First-principles data

Task: estimate the transition-state theory on r2SCAN+rVV10 result for the reaction Si-N + H2 → Si-H + H-N of one molecule with one Si-N bond in amorphous Hf2Si2O5N2 (at one 1.69 Å bond picked as typical, with the attacked Si bonded to 2 O and 2 N, and the leaving N to 3 Si at angles of 120° and 151° to the bond) (remark: not checked against measurements; a learned potential made the glass; other bonds change too; the search is unsure in glasses with a metal; the attacked bond doesn't fully break; no tunnelling or back reaction).
Answer: intrinsic rate constant at 400 °C with the molecule in place at the bond (log10 of the value in s⁻¹) -10.7, lg r at 400 °C (reaction frequency r per bond in s⁻¹, gas uptake equilibrated at 1 bar) -13.9, intrinsic rate constant at 900 °C with the molecule in place at the bond (log10 of the value in s⁻¹) -1.5 and lg r at 900 °C (reaction frequency r per bond in s⁻¹, gas uptake equilibrated at 1 bar) -5.3